First-principles data

Compound	Symmetry	Case	Theory	DOS near E_F (about ±0.4 eV) [states/eV per atom]
Ir6 Mo1 V1	P-6m2, No. 187	neutral vanadium on the iridium site (site 2 of 2), 24-atom cell	r2SCAN+D3(BJ)	0.601